Simulation summary

Compound & Symmetry & Theory & Elastic tensor component C$_{33}$ [GPa] & Elastic tensor component C$_{44}$ [GPa] & Voigt-Reuss-Hill Poisson ratio ν$_{VRH}$ & Longitudinal sound speed in the polycrystalline material [km s⁻¹] & Transverse acoustic velocity v$_T$ in polycrystalline form [km s⁻¹] & Elastic Debye temperature θ$_D$ [K] \\
\hline
TiNbCuAl3 & R3m & GGA-PBEsol & 299.7 & 107.4 & 0.199 & 7.388 & 4.529 & 605.4 \\